GGA-PBEsol run on wurtzite-type GaN with zinc substituted on 33.3% and tantalum on 16.7% of the cation sites, zero pressure, one Ga24Zn16Ta8N48 SQS (remark: the same calculation in HSE06 missed its lab check) finished: computed band gap (counting any defect levels) = 0.85 eV
r2SCAN+rVV10 run on Ge4Se3S (P-1), C on S's site, an ordered alloy finished: Q_Bader(C), q = 0 = -1.30 e, Q_Bader(C), q = -2 = -1.52 e
GGA-PBEsol run on an SnS-type monolayer of GeS, at +4% biaxial strain, in a form with the cell's two metals shifted opposite ways, on the polar form's lattice (remark: not checked against measurements) finished: energy measured from that of the polar phase = 120.07 meV per 4-atom cell
LAK on r2SCAN geometries run on amorphous InGaZnO4 with a low mass density of 5.53 g cm⁻³, Zn atom (bonded to 4 O; 3.70 Å from the defect) at an O vacancy (charge +2; the missing O was bonded to 2 In and 1 Zn; nearest metals Zn at 2.8 Å, In at 2.9 Å, Zn at 3.2 Å, In at 3.3 Å and Ga at 3.6 Å) (remark: such values missed their lab check; a learned potential made the glass) finished: ⁶⁷Zn C_Q = 11.6 MHz
HSE run on interstitial H near the interface of amorphous HfO2 on amorphous InGa3Zn2O8, 0.9 Å into the amorphous InGa3Zn2O8 from interface 1, bonded to 1 O at charge +1, bonded to 1 O at charge -1 (remark: one site in one model; a metastable level; the glass itself may hold the carrier; includes a wider rearrangement of the stack; the H stays a proton, with its electrons on the stack's own atoms; this method missed its lab check) finished: (0/-1) charge transition level above the VBM of amorphous InGa3Zn2O8 = 2.80 eV, CTL (0/-1) depth below the a-InGa3Zn2O8 CBM = 0.07 eV, (0/-1) charge transition level above the VBM of amorphous HfO2 = 2.26 eV, CTL (0/-1) depth below the a-HfO2 CBM = 3.29 eV
r2SCAN+rVV10 with HSE06 band edges run on zinc-blende indium(III) phosphide, S(P), μ_i = μ_i(pure element) for every species (remark: not checked against measurements) finished: formation energy ΔE_f with the Fermi level at the center of the bandgap = -0.77 eV, most stable charge state with the Fermi level at midgap = 1 e
B2GP-PLYP-D3(BJ)//ωB97X-D3(BJ) run on gas-phase dissociative ionization e⁻ + Si(OMe)2(OEt) → Si(OMe)(OEt)⁺ + OCH3 + 2 e⁻ (remark: not checked against measurements) finished: 0 K thermochemical threshold energy = 11.17 eV
r²SCAN run on gold (Fm-3m, no. 225), unsupported 4.05-nm-thick nanosheet with (111) faces, made, thickness of 17 atomic planes (remark: not checked against measurements) finished: energy per atom relative to the bulk crystal at 0 K = 0.047 eV atom⁻¹, energy relative to bulk, normalised to the nominal surface area (T = 0 K) = 0.87 J/m²
harmonic transition-state theory on rev-vdW-DF2 run on cleavage of chlorine from surface-bound SiCl2N(CH3)2, with SiClN(CH3)2 and Cl both staying adsorbed, on tetragonal WSi2(112) terminated by silicon (remark: this method missed its lab check on barriers) finished: log10 of the forward rate constant in s⁻¹ at 200 °C = 10.5, log10 of the forward rate constant in s⁻¹ at 300 °C = 10.9, log10 of the forward rate constant in s⁻¹ at 400 °C = 11.2, log10(k_rev/s⁻¹) at 300 °C, per site at unit coverages = 9.6
r²SCAN run on amorphous Ga-Zn oxide (Ga:Zn = 2:1), O atom (neighbours Ga at 1.79 Å (which has 4 O), Ga at 1.82 Å (5 O); 3.53 Å from the defect) at an O vacancy holding one H (charge -1; as H on metal; the missing O was bonded to 2 Ga and 2 Zn; nearest metals Ga at 1.1 Å, Ga at 1.7 Å, Zn at 2.5 Å, Ga at 3.2 Å and Zn at 3.4 Å) (remark: such values missed their lab check; a learned potential made the glass; metals trap two of the electrons, and in HSE06 such forms are almost never as stable as charge +1; includes a lasting rearrangement of the glass) finished: ¹⁷O quadrupole coupling C_Q (eQV_zz/h) = -4.63 MHz, electric field gradient asymmetry parameter = 0.77
harmonic transition-state theory on r2SCAN+rVV10//rev-vdW-DF2 run on C2H2* dissociation to 2 CH* on the Si termination of CoSi2(111) (remark: the same calculation in rev-vdW-DF2 missed its lab check on barriers; the saddle has no imaginary mode on a rigid slab) finished: log10 of the forward rate constant in s⁻¹ at 200 °C = -11.5, log10 of the forward rate constant in s⁻¹ at 300 °C = -7.1, log10 of the forward rate constant in s⁻¹ at 400 °C = -4.1, log10(k_rev/s⁻¹) at 300 °C, per site at unit coverages = 7.6, log10 of the reaction probability per gas-surface collision at 300 °C = -0.4
r²SCAN run on Al (Fm-3m), in tension along [211], other stresses relaxed finished: separation of the neighboring aluminum atoms pulled apart most under tensile loading to 12.5% strain = 3.075 Å